{"compound": "rhombohedral Ni4AgCuSn2", "space_group": "R-3m, No. 166", "system": "neutral Cu vacancy (V_Cu), supercell size: 32 atoms, reference: pure elements", "method": "DFT (PBE)", "remark": "doubtful: it includes the strain energy of another functional's geometry", "formation enthalpy [eV]": 1.04}
{"compound": "hexagonal niobium(IV) selenide (NbSe2)", "space_group": "P63/mmc, No. 194", "system": "neutral H at an interstitial site (H_i), Nb-rich limit, 24-atom supercell", "method": "PET-MAD-S 1.6 (machine-learned potential)", "remark": "doubtful: it includes the strain energy of another functional's geometry", "formation enthalpy [eV]": -0.37}
{"compound": "monoclinic Si8Ge7Sn", "space_group": "Cm, No. 8", "system": "neutral Sn-on-Si antisite defect (Sn_Si) (site 5 of 8), supercell size: 48 atoms, reference: pure elements", "method": "DFT (PBEsol)", "remark": "doubtful: it includes the strain energy of another functional's geometry", "formation enthalpy [eV]": 0.12}
{"compound": "trigonal Al4In7GaN12", "space_group": "P3m1, No. 156", "system": "neutral Ga-on-In antisite defect (Ga_In) (site 1 of 3), supercell size: 24 atoms, reference: pure elements", "method": "PBEsol+D3(BJ)", "remark": "doubtful: it includes the strain energy of another functional's geometry", "formation enthalpy [eV]": -1.06}
{"compound": "trigonal TiSi5C6", "space_group": "P3m1, No. 156", "system": "neutral C vacancy (V_C) (site 1 of 6), supercell size: 48 atoms, reference: pure elements", "method": "PET-OMat-S (machine-learned potential)", "formation enthalpy [eV]": 1.70}
{"compound": "Cr3Si-type Nb3Rh", "system": "neutral Rh vacancy (V_Rh), Rh-rich limit, 32-atom supercell", "method": "DFT (PBEsol)", "formation enthalpy [eV]": 4.58}
{"compound": "MgZnO2", "space_group": "P-4m2", "system": "neutral Mg vacancy, 64-atom cell, from the pure elements", "method": "RPBE", "remark": "doubtful: it includes the strain energy of another functional's geometry", "formation enthalpy [eV]": 8.08}
{"compound": "tetragonal IrRhAl2", "space_group": "P4/mmm, No. 123", "system": "neutral Al-on-Rh antisite defect (Al_Rh), supercell size: 32 atoms, reference: pure elements", "method": "DFT (PBEsol)", "formation enthalpy [eV]": 2.73}
{"compound": "rhombohedral Mg3Zn2O5", "space_group": "R-3m, No. 166", "system": "neutral Mg-on-Zn antisite defect (Mg_Zn), supercell size: 40 atoms, reference: pure elements", "method": "DFT (PBEsol)", "formation enthalpy [eV]": -2.93}
{"compound": "GaAl2Sb3", "space_group": "P3m1", "system": "neutral Sb-on-Ga antisite, 24-atom cell, from the pure elements", "method": "LAK", "remark": "doubtful: it includes the strain energy of another functional's geometry", "formation enthalpy [eV]": 2.37}
{"compound": "monoclinic PtNi3Si4", "space_group": "Pm, No. 6", "system": "neutral Si-on-Ni antisite defect (Si_Ni) (site 3 of 3), supercell size: 32 atoms, reference: pure elements", "method": "MACE-MPA-0 (machine-learned potential)", "formation enthalpy [eV]": 2.36}
{"compound": "orthorhombic BaPbZr2O6", "space_group": "Amm2, No. 38", "system": "neutral Ba self-interstitial (Ba_i), supercell size: 30 atoms, reference: pure elements", "method": "DFT (PBE)", "remark": "doubtful: it includes the strain energy of another functional's geometry", "formation enthalpy [eV]": 2.75}
{"compound": "cubic Hf2ReIr", "space_group": "Fm-3m, No. 225", "system": "neutral O at an interstitial site (O_i), supercell size: 32 atoms, reference: pure elements", "method": "DFT (PBEsol)", "formation enthalpy [eV]": -1.79}
{"compound": "rhombohedral Ru4GeSi3", "space_group": "R3, No. 146", "system": "neutral H at an interstitial site (H_i), supercell size: 32 atoms, reference: pure elements", "method": "DFT (PBE)", "remark": "doubtful: it includes the strain energy of another functional's geometry", "formation enthalpy [eV]": 0.83}
{"compound": "hexagonal WMoSe4", "space_group": "P-6m2, No. 187", "system": "neutral Se vacancy (V_Se) (next to 3 W), -1.6% biaxial (0001) strain, 24-atom supercell, elemental reference states", "method": "MACE-MPA-0+D3(BJ) (machine-learned potential)", "formation enthalpy [eV]": 2.70}
{"compound": "D019 Mg3Cd", "system": "neutral C at an interstitial site (C_i), Cd-rich limit, 24-atom supercell", "method": "PET-OMAD-S (machine-learned potential)", "formation enthalpy [eV]": 1.02}
{"compound": "zinc-blende gallium mononitride", "space_group": "F-43m, No. 216", "system": "neutral N self-interstitial (N_i), Ga-rich limit, 32-atom supercell", "method": "DFT (PBEsol)", "remark": "doubtful", "formation enthalpy [eV]": 5.98}
{"compound": "GaVTe4", "space_group": "P2/m", "system": "neutral Te vacancy (next to 2 Ga and 1 V), 24-atom cell, from the pure elements", "method": "optB88-vdW", "remark": "doubtful: it includes the strain energy of another functional's geometry", "formation enthalpy [eV]": 0.72}
{"compound": "triclinic Al2AsSb", "space_group": "P1, No. 1", "system": "neutral As-on-Sb antisite defect (As_Sb) (site 3 of 3), supercell size: 24 atoms, reference: pure elements", "method": "DFT (PBE)", "formation enthalpy [eV]": -0.70}
{"compound": "rhombohedral In2GaAlO6", "space_group": "R3, No. 146", "system": "neutral In-on-Al antisite defect (In_Al), supercell size: 40 atoms, reference: pure elements", "method": "PET-OMAD-S (machine-learned potential)", "formation enthalpy [eV]": 4.19}
{"compound": "tetragonal LiCaMg2", "space_group": "P4/mmm, No. 123", "system": "neutral Mg self-interstitial (Mg_i), supercell size: 32 atoms, reference: pure elements", "method": "PET-MAD-S 1.6 (machine-learned potential)", "formation enthalpy [eV]": 0.79}
{"compound": "CaAl2Si2", "space_group": "P-3m1", "system": "neutral Ca vacancy, under +1% of biaxial strain in the (0001) plane, 30-atom cell, from the pure elements", "method": "DFT (PBE)", "formation enthalpy [eV]": 3.36}
{"compound": "GaAlN2", "space_group": "Cm", "system": "neutral N vacancy (site 2 of 6), 24-atom cell, from the pure elements", "method": "DFT (PBE)", "remark": "doubtful: it includes the strain energy of another functional's geometry", "formation enthalpy [eV]": 3.30}
{"compound": "trigonal MgZnSSe", "space_group": "P3m1, No. 156", "system": "neutral Se vacancy (V_Se) (next to 1 Mg and 3 Zn), supercell size: 48 atoms, reference: pure elements", "method": "DFT (r2SCAN)", "formation enthalpy [eV]": 4.13}
{"compound": "PaIr3", "space_group": "P4/mmm", "system": "neutral Ir-on-Pa antisite, under +2.4% of biaxial strain in the (001) plane, 32-atom cell, Ir-rich", "method": "MACE-MPA-0 (machine-learned potential)", "formation enthalpy [eV]": 2.21}
{"compound": "rhombohedral SbNiO3", "space_group": "R3, No. 146", "system": "neutral Sb vacancy (V_Sb) (site 1 of 2), supercell size: 40 atoms, reference: pure elements", "method": "DFT (PBE)", "formation enthalpy [eV]": 2.12}
{"compound": "CdZn3S4", "space_group": "P3m1", "system": "neutral S interstitial, 32-atom cell, from the pure elements", "method": "DFT (LDA)", "remark": "doubtful: it includes the strain energy of another functional's geometry", "formation enthalpy [eV]": 1.60}
{"compound": "monoclinic Fe5CoPd2Ni2", "space_group": "P2/m, No. 10", "system": "neutral Fe-on-Ni antisite defect (Fe_Ni), supercell size: 30 atoms, reference: pure elements", "method": "DFT (PBE)", "formation enthalpy [eV]": 0.41}
{"compound": "Ga5N2As3", "space_group": "Cm", "system": "neutral As vacancy (site 1 of 2), 30-atom cell, from the pure elements", "method": "DFT (r2SCAN)", "formation enthalpy [eV]": 2.23}
{"compound": "PtSeTe", "space_group": "P3m1", "system": "neutral Se vacancy, 27-atom cell, from the pure elements", "method": "vdW-DF-cx", "remark": "doubtful: it includes the strain energy of another functional's geometry", "formation enthalpy [eV]": 2.05}
{"compound": "IrWO5", "space_group": "Amm2", "system": "neutral Ir-on-W antisite, 28-atom cell, from the pure elements", "method": "DFT (LDA)", "remark": "doubtful: it includes the strain energy of another functional's geometry", "formation enthalpy [eV]": 5.55}
{"compound": "AgNO3", "space_group": "R3c", "system": "neutral N vacancy, 40-atom cell, from the pure elements", "method": "DFT (PBE)", "formation enthalpy [eV]": 2.24}